compound; symmetry; system; functional; result
CrRh₃ (11-20) surface; P-6m2; 5.3-Å-thick slab; DFT (r2SCAN); "average nearest-neighbor distance 2.393 angstrom; film thickness t from the outermost nuclear positions 3.918 angstrom; minimum distance between any two atoms 2.258 angstrom"
TaPd₂Cu (1 0 0) surface; I4/mmm; 3.8-Å-thick slab; DFT (r2SCAN); "average nearest-neighbor distance 2.631 angstrom; film thickness t from the outermost nuclear positions 2.161 angstrom; minimum distance between any two atoms 2.609 angstrom"
Li₂BaCaP₂ (11-20) surface; P-3m1; 8.8-Å-thick slab; hybrid DFT (HSE06); "average nearest-neighbor distance 2.663 angstrom; film thickness t from the outermost nuclear positions 7.008 angstrom; minimum distance between any two atoms 2.450 angstrom"
RuCuAl3; I4mm; (110) surface, 6.6 Å film; DFT (r2SCAN); "average nearest-neighbor distance 2.541 angstrom; film thickness t from the outermost nuclear positions 4.613 angstrom; minimum distance between any two atoms 2.463 angstrom"
Au₂Sn (1 0 1) surface; I4/mmm; 13.6-Å-thick slab; DFT (r2SCAN); "average nearest-neighbor distance 2.788 angstrom; film thickness t from the outermost nuclear positions 12.25 angstrom; minimum distance between any two atoms 2.754 angstrom"
CrB-type YGe (1 0 0) surface; -; 6.4-Å-thick slab; DFT (r2SCAN); "average nearest-neighbor distance 2.771 angstrom; film thickness t from the outermost nuclear positions 4.361 angstrom; minimum distance between any two atoms 2.536 angstrom"
manganese ditelluride; P-3m1; 2D sheet, 1L; rVV10; "average nearest-neighbor distance 2.697 angstrom; thickness between the outermost atoms 3.186 angstrom; lattice parameter a 3.770 angstrom"
SrScP; -; (100)-oriented film, approximately 10 Å thick, indexed in the ordered unit cell, with Sn on the outermost Sc sites; DFT (PBEsol); "average nearest-neighbor distance 2.800 angstrom; thickness between the outermost atoms 9.229 angstrom; dNN between a substituted site and the rest of the film 2.723 angstrom"
Rb₂KRhF₆ (1 1 0) surface; Fm-3m; 9.4-Å-thick slab; hybrid DFT (HSE06); "average nearest-neighbor distance 2.211 angstrom; film thickness t from the outermost nuclear positions 8.795 angstrom; minimum distance between any two atoms 1.954 angstrom"
ruthenium dioxide (1 0 0) surface; P4₂/mnm; 4.5-Å-thick slab; DFT (r2SCAN); "average nearest-neighbor distance 1.892 angstrom; film thickness t from the outermost nuclear positions 3.947 angstrom; minimum distance between any two atoms 1.892 angstrom"
SrS2; C2/c; (010) surface, 11.2 Å film; hybrid DFT (HSE06); "average nearest-neighbor distance 2.392 angstrom; film thickness t from the outermost nuclear positions 10.07 angstrom; minimum distance between any two atoms 2.108 angstrom"
silver aluminum sulfide (11-20) surface; R-3m; 12.3-Å-thick slab; DFT (r2SCAN); "average nearest-neighbor distance 2.335 angstrom; film thickness t from the outermost nuclear positions 10.86 angstrom; minimum distance between any two atoms 2.266 angstrom"